Calculations on Cs$_2$H$_2$Te [#15] (ε$_{biax}$ = +2% in the (010) plane) with r²SCAN+rVV10 (remark: doubtful) yield a hole conductivity effective mass (directional harmonic mean) of 2.080 m0.

Calculations on MgCdS$_2$ [#156] (ε$_{biax}$ = +2% in the (10-10) plane) with r2SCAN yield a hole conductivity effective mass (directional harmonic mean) of 0.584 m0, an E(ε) − E(0) of 4.977 meV per atom and a half-trace of the in-plane stress tensor (compression negative) of 1.662 GPa.